Computed values

| Compound | Case | Functional | Remark | Bond length averaged over the stretching bonds [Å] |
|---|---|---|---|---|
| α-cristobalite SiO2(101) with 4.9 single silanols per nm² | band of the O-H stretch of hydrogen-bonded OH bonded to Hf and Si (one mode per cell) at the reacting site after the step O-HfI3* + H → O-HfI2* + HI (earlier: HfI4 binds at O-H and loses I as HI), 1.6 nm² cell | DFT (PBEsol) | the product may have lower forms | 0.998 |